{"formula": "Ba2Cd3Ag", "sg": "R-3m", "xc": "r²SCAN", "formation energy per atom [eV per atom]": -0.3}
{"formula": "delta-SnAu", "sg": "P63/mmc", "xc": "r²SCAN", "DOS within ~0.2 eV of E_F [states/eV per atom]": 0.310, "average Fermi velocity [10⁵ m/s]": 11.87, "direction-averaged ω_p [eV]": 7.477, "basal-plane Drude plasma energy ħω_p [eV]": 7.684, "Drude ħω_p (c-axis component) [eV]": 7.044, "(ρλ)_avg over directions [10⁻¹⁶ Ω m²]": 11.00}